{"formula": "wurtzite AlN", "sg": "P6_3mc, hexagonal", "case": "Na-for-Al substitution (Na(Al)), charge -1, spin 1/2, about Cs symmetry, nucleus: N with 3 Al at 1.80 to 1.82 Å and 1 Na at 2.17 Å, 3.61 Å from the atom with the most spin, mean of 2 alike", "xc": "r2SCAN on HSE06 geometries", "¹⁴N nuclear quadrupole coupling constant [MHz]": -0.60, "atomic spin population (Voronoi partitioning) [electrons]": 0.041}